| Crystal | Space group | System | measured | Functional | Remark | Result |
|---|---|---|---|---|---|---|
| hexagonal B1 Pt3 | P6₃22 | Al_B defect, 1 of 6 replaced | - | r²SCAN | - | lattice constant a 5.268 Å; lattice constant c 4.748 Å; average nearest-neighbor distance at the 6-coordinate dopant site 2.363 Å; per-atom volume change ΔV/V_0 4.168 % |
| rhombohedral As6 Mg5 Sc3 Zn1 | R3 | - | - | HSE | doubtful: it includes the strain energy of another functional's geometry | enthalpy of formation -0.8 eV/atom |
| trigonal Cd2 Hg2 S1 Se3 | P3m1 | - | - | r²SCAN | - | enthalpy of formation -0.5 eV/atom |
| open-framework silicon (Si24) | Cmcm | Co_Si defect (site 1 of 3), 1 of 60 replaced | undoped Si (Si24, Cmcm): band gap 1.35 eV (quasi-direct) | HSEsol | - | computed widest band gap in the vicinity of the Fermi level 0.520 eV; computed E_LUMO − E_HOMO 0.520 eV; net spin magnetic moment per cell 1 μ_B; highest spin moment of any atom 1.583 μ_B |